When a free-standing HfO2 slab (parent phase: polar orthorhombic Pca21, orientation: (101), cation layers: 8) (polar direction [001], HCl taken up on top and bottom (3 each per 36 Å² cell), faces identified by the polarization of the freshly cut slab) is calculated with r2SCAN+rVV10 (remark: not checked against measurements; the film left that phase as it relaxed, and what it became depends on the search), the effective coordination number in cation layer 1 (counted from the polarization's positive face) is 6.3, the effective coordination number in cation layer 2 (counted from the polarization's positive face) is 6.0, the effective coordination number in cation layer 3 (counted from the polarization's positive face) is 5.8, the effective coordination number in cation layer 4 (counted from the polarization's positive face) is 5.9, the effective coordination number in cation layer 5 (counted from the polarization's positive face) is 5.9 and the effective coordination number in cation layer 6 (counted from the polarization's positive face) is 5.8.